compound & symmetry & case & theory & result \\
\hline
InTbS$_{3}$ & Cmcm & non-spin-polarized & r²SCAN+rVV10 & cell volume per atom 21.1 Å^3/atom \\
InPbTeI & Pmm2 & - & r²SCAN+rVV10 & B$_{0}$ 21 GPa \\
SnFeNiAgO$_{5}$ & Cmc2$_{1}$ & - & r²SCAN+U & calculated minimum direct band gap 1.35 eV \\
(121) Ti$_{3}$BO surface & Pnma & - & GGA-PBEsol & surface energy 2.65 J m-2 \\